Simulation summary

We ran r²SCAN+rVV10 on an unsupported (0001) nanosheet of 6 cation layers taken from the wurtzite polymorph of ZnO (P6_3mc) (1 each of F⁻ and H⁺ adsorbed on the positive and negative surfaces, respectively, per 2×2 cell of 36 Å²) (remark: not checked against measurements) and found that its polar displacement in the film's middle as a share of the bulk's (along the bulk's direction) is 76 %, its polar displacement of the cations relative to the anions in the film's middle (in-plane magnitude) is 0.000 Å and its polar displacement of the cations relative to the anions in the film's middle (toward the positive face) is 0.473 Å.